Calculated properties

| Compound | Case | Functional | Remark | ²⁷Al isotropic hyperfine coupling constant [MHz] | ²⁷Al anisotropic hyperfine constant b (A∥ = a + 2b) [MHz] |
|---|---|---|---|---|---|
| corundum (Al2O3) | yttrium–yttrium complex (Y_Al–Y_Al), charge +2, spin 1, about C1 symmetry, nucleus: Al with 6 O at 1.83 to 1.98 Å, 1.87 Å from the atom with the most spin | hybrid DFT (HSE06) | the isotropic part lacks core polarization | -9.57 | 0.44 |
| AlN | boron–nitrogen complex (B_Al–N_i), charge +2, spin 1/2, about Cs symmetry, nucleus: Al with 4 N at 1.85 to 2.09 Å, 2.98 Å from the atom with the most spin, mean of 2 alike | r²SCAN on HSE06 geometries | the isotropic part lacks core polarization | 32.5 | 4.27 |